First-principles data

Within optB88-vdW//r²SCAN+rVV10, the reaction Ru(tmm)(CO)3 → C7H5O3Ru* + H* (by C-H scission; Ru(tmm)(CO)3 = tricarbonyl(trimethylenemethane)ruthenium) at a full inhibitor layer of butylphosphonic acid (bound by BuPO3H2 → PC4H10O3* + ½ H2; 5.7 per nm²), less one molecule per cell, on bare Ru(0001) (1.57 nm² cell) (remark: not checked against measurements; the reference layer relaxed to a lower form) is found to have a reaction energy from the separated reactants to the adsorbed products of 1.00 eV. Within rev-vdW-DF2, HCOOH(a) → COOH(a) + H(a) on the Mo(110) surface with a preadsorbed fluorine density of 10.7 atoms/nm² (slab area 1.12 × 10⁻¹⁴ cm² per cell) (remark: not checked against measurements; the layer rearranges into a higher form than its reference, and a lower one may exist; the layer has a lower arrangement that the search missed) is found to have a ΔE_rxn (species adsorbed separately) of -0.59 eV. Within HSE06-D3(BJ)//r²SCAN+rVV10, the reaction [C2F3O2]* + Hf(NMe2)4 → NMe2* + [C2F3O2]Hf(NMe2)3 (Hf(NMe2)4 = tetrakis(dimethylamido)hafnium) at a full inhibitor layer of CF3COOH (bound by CF3COOH + OH* → C2O2F3* + H2O; 3.4 per nm²) on a-SiO2 (4.1 OH/nm²) (1.45 nm² of surface per supercell) (remark: not checked against measurements; one patch of a glass that a learned potential made; the separated products may be too high; the slab has a lower form) is found to have an overall energy change of reaction from isolated reactants to isolated products of -1.11 eV.